r2SCAN on r2SCAN+rVV10 geometries predicts that an Al atom (bonded to O and 2 C, and to O of the surface) of intact adsorbed AlMe2(OiPr) on clean anatase TiO2(101) surface (adsorption density 0.86 nm⁻²) has a Bader atomic charge q(Al) in the electronic ground state of 2.37 e, a net Bader charge of the core-ionized aluminum atom, core-hole charge included of 2.57 e and a screening electrons gained by the adsorbate with the core hole (Bader count, which overstates charge transfer) of 0.23.

PBEsol gives the band of the symmetric Co-O stretch of O bonded to two Co and Mo (one mode per cell) at the reacting site after the step MoO2Cl2 → MoO2Cl* + Cl* on bare Co(0001) (0.8 nm² cell) (remark: the product may have lower forms) a d_avg of the bonds involved in the stretching mode of 2.006 angstrom.

rev-vdW-DF2 gives Zn_N in the outermost plane of the TiN(100) surface (optimized geometry has Zn off its nominal site) (remark: run without spin, though it may be magnetic) a height h of Zn above the top atoms of the bare surface of 1.50 angstrom, an off-center displacement of Zn of 1.50 angstrom, a distance between Zn and the closest Ti atom of 2.77 angstrom, a distance between Zn and the closest N atom of 3.35 angstrom, a Zn Bader charge of -0.51 e and a maximum host-atom displacement of 0.14 angstrom.

r2SCAN+rVV10//rev-vdW-DF2 predicts that SiH2I2 adsorbed on Si-terminated PtSi(011) (axes b < a < c) precovered with 3.8 CH3 per nm² (slab area 1.58 × 10⁻¹⁴ cm² per cell) (remark: the same calculation in rev-vdW-DF2 missed its lab check on clean surfaces; it binds differently on the clean surface) has a weakening of adsorption relative to the clean surface (positive if weaker) of 0.03 eV.

DD-r2SCAN gives a native boron interstitial (B_i) in c-boron nitride (total magnetic moment 1 μB for q = 0 and 0 μB for q = -1) (remark: such barriers missed their lab check, and real ones can be far lower) an electron capture barrier Eb (classical, CCD, initial charge state q = 0) of 0.78 eV and an activation barrier for capture of an electron at charge 0, Marcus model of 0.71 eV.

RPBE gives Sn diffusion along the Cu(111)/N-terminated TiN(111) coincidence interface (near-coincidence 4:3 cell, rotated through 30°, TiN layer under -2.4% and -2.4% in-plane strain) (remark: the same calculation in r2SCAN missed its lab check; an idealized interface) an energy of Sn in the substitutional position above its ground-state configuration there of 0.14 eV and an energy of the Sn–vacancy pair on the Cu lattice sites above the Sn ground-state configuration there of 0.00 eV.

HSE06 gives gadolinium replacing aluminum (Gd_Al) in ordered In0.25Al0.75As [P-43m, #215] (chemically ordered alloy) a d_min(Gd–As), q = 0 of 2.77 angstrom and a Gd dopant offset from the lattice site at q = 0 of 0.04 angstrom.

RPBE//rev-vdW-DF2 predicts that the dissociation of adsorbed HCOOH into adsorbed HCOO and H on O-precovered Ru(0001) (9.8 O atoms per nm²) (slab area 1.02 × 10⁻¹⁴ cm² per cell) (remark: not checked against measurements) has a surface reaction energy ΔE, each adsorbate in its own cell of -0.13 eV.